DFT results

B3 aluminum arsenide, Al-site Be, charge -1, atom: As with 1 Be at 2.31 Å and 3 Al at 2.45 Å, 2.3 Å from the defect by HSE06 ΔSCF on r²SCAN geometries (remark: such values missed their lab check; one k-point can split like atoms by about 0.3 eV) → As 3d XPS chemical shift relative to the defect-free host -0.57 eV